Computed values

Sr<sub>2</sub>CrVO<sub>6</sub> [Fm-3m] | DFT (r2SCAN) | average volume per atom: 11.3 Å³ per atom